Task: estimate the RPBE ΔSCF on r2SCAN+rVV10 geometries result for a Cl atom (in BCl2; bonded to B, and to Rh of the surface; one of 2 alike) of reacted BCl3 (split into BCl2 (on Rh) and Cl (on Rh)) on bare Rh(111) (coverage 1.01 per nm²) (remark: its lab check passed, but had no case like this; other products may be lower).
Answer: Cl 2p3/2 XPS peak position on a Fermi-referenced binding-energy scale calibrated with one measured line 198.87 eV

Q: What does HSE06 (partly with r2SCAN force constants) + T-matrix and Boltzmann transport give for an Y atom occupying a Zn lattice site in indium gallium zinc oxide (space group R3m, #160) (ordered approximant, 1e20 defects/cc, each with charge +1, excl. free-carrier scattering, directional avg.) (remark: the same calculation in r2SCAN missed its lab check on dopants that give free carriers; the defect's scattering is probably a little low; the real, disordered material conducts heat much less well; probably a little high, from the phonon mesh)?
A: The relative reduction in κ$_{ph}$ (300 K) is 17 % and the extra thermal resistivity at room temperature is 7.8 m K/kW.

Task: estimate the r2SCAN+rVV10 result for benzene adsorbed on bare RuO2(110) (intact molecule, surface coverage 0.85 nm^-2) (remark: this method missed its lab check; the slab's magnetism is unchecked; the slab's magnetism is probably much exaggerated).
Answer: adsorbate binding energy E$_b$ (more negative = stronger binding) -1.39 eV

Q: What does r2SCAN with HSE06 band edges give for an Ir atom occupying a Si lattice site in zinc-blende Ge$_{0.5}$Si$_{0.5}$ (space group F-43m, #216)?
A: The max. stable charge state q is 1 e and the lowest stable charge state is -1 e.

Q: What does r2SCAN+rVV10 give for Si-doped tetragonal Hf$_{0.5}$Zr$_{0.5}$O$_2$ (P42/nmc) with 9.38% of the cation sites substituted (fully relaxed, single Zr$_{15}$Hf$_{14}$Si$_3$O$_{64}$ SQS) (remark: not checked against measurements; the tetragonal cell is distorted, and is tetragonal only on average; the cell is held, and may deform if free)?
A: The direction-averaged optical permittivity is 4.75.

Q: What does transition-state theory on rev-vdW-DF2//r2SCAN+rVV10 give for the reaction [C2H3O2]* + Mo(C6H6)2 → [C2H3O2]Mo(C6H6)* + C6H6 at a full inhibitor layer of acetic acid (bound by AcOH + OH* → C2H3O2* + H2O; 3.4 per nm²) on amorphous SiO$_2$ film surface with an areal OH density of 4.1/nm² (surface cell area 1.45 nm², p = 10 Pa) (remark: not checked against measurements; from a constrained structure, not a true saddle; one patch of a glass that a learned potential made; the slab has a lower form; with estimated vibrations)?
A: The k$_B$ T² d ln k/dT for the reaction from the adsorbed state at 250 °C is 1.89 eV and the base-10 logarithm of the unimolecular rate constant from the adsorbed state in s⁻¹ at 250 °C is -6.2.

Q: What does DFT (r2SCAN) give for a Ge atom occupying a Zr lattice site in monoclinic zirconia (total magnetic moment 1 μB for q = -1 and 0 μB for q = -2) (remark: one charge is never the lowest (negative U); the host also self-traps holes; such energies were too low in their lab check)?
A: The vertical photoluminescence energy for hole capture at charge -2 is 1.78 eV and the vertical photoionization energy for hole emission from charge state -1 is 3.81 eV.

Q: What does r2SCAN on r2SCAN+rVV10 geometries give for a surface O atom (bonded to 3 Ti; accepting an H bond from N; 0.1 Å below the adsorbate-free surface's top heavy atom) beside reacted trimethyl(pyrrolidino)silane (turned into C7H18NSi (with H from the slab, with no bond to the surface)) on TiN(111), with a full layer of O in the places of the next N, and H on one O in three (coverage 1.08 per nm²) (remark: an idealized termination; other products may be lower; the hole is probably overscreened in this small cell)?
A: The O Bader charge (core-hole state, incl. hole charge) is -0.83 e.

Q: What does PBE0-D3(BJ) give for the gas-phase reaction Zr(iPr)4 → Zr(iPr)3 + iPr (remark: not checked against measurements)?
A: The bond dissociation enthalpy at 298 K is 256.8 kJ mol⁻¹ and the entropy of reaction, ΔS$_{rxn}$ (T = 298 K, P = 1 bar) is 178 J/(mol K).

Q: What does ωB97M-V//ωB97X-D3(BJ) give for the product complex of the gas-phase ligand exchange SiH2I2 + Al(CH3)3 → SiHI2CH3 + AlH(CH3)2 (singlet) (remark: not checked against measurements)?
A: The enthalpy change from the free reactants at 298 K is -46.2 kJ mol⁻¹.

Task: estimate the r2SCAN on r2SCAN+rVV10 geometries result for a Pca2_1 HfO$_2$ (001) slab in vacuum (6 cation layers) (polarized along c, with Cl⁻ and H⁺ adsorbed on the positive and negative surfaces respectively, each at a coverage of 1 per 26 Å²) (remark: not checked against measurements).
Answer: surface energy γ (mean of both faces, relative to the crystal and free HCl at 0 K) 1.27 J/m2, ΔE vs. bulk m-phase (P21/c) and free HCl at 0 K 408.8 meV per cation and bulk energy of the parent phase with respect to monoclinic P21/c bulk 61.7 meV per cation

Q: What does HSE06 on r2SCAN geometries give for an In atom (bonded to 5 O at 2.05 to 2.31 Å) in amorphous In-Ga-Zn oxide (In:Ga:Zn = 4:1:1) (defect-free, quenched sample 2) (remark: such values missed their lab check, which had only other elements; a learned potential made the glass)?
A: The ¹¹⁵In nuclear quadrupole coupling constant (C_Q) is -187 MHz.